[LDA (VWN)] PbSn (Pm-3m): calculated band gap E_g = 0.0 eV
[PBE0] monoclinic Mg3Pb5Se2Te6 (Cm, No. 8): calculated band gap E_g = 1.4 eV
[PBE0] cubic perovskite BaO3Zr, -1.5% equibiaxial strain in (001): calculated band gap E_g = 5.4 eV [measured: unstrained BaO3Zr (cubic perovskite, Pm-3m): band gap 5.3 eV]
[SCAN] hexagonal Ge3HfNi6Si3 (P-6m2, No. 187): calculated band gap E_g = 0.0 eV
[rev-vdW-DF2] tetragonal N2NiPb2 (I4/mmm, No. 139): calculated band gap E_g = 0.0 eV
[PBE+D3(BJ)] CuAu-ordered In0.5Ga0.5Sb, +0.5% equibiaxial strain in (001): calculated band gap E_g = 0.0 eV [measured: unstrained In0.5Ga0.5Sb (alloy, F-43m): band gap 0.43 eV]
[HSE06@PBE] InAlN2 (P3m1): calculated band gap E_g = 1.9 eV [measured: Al0.5In0.5N (alloy, wurtzite, P63mc): optical gap 2.56 eV (film, sputtered on sapphire, degenerate n-type 10^20-10^21 cm-3, Burstein-Moss shifted)]
[PBEsol] TaHfC2 (P-3m1): calculated band gap E_g = 0.0 eV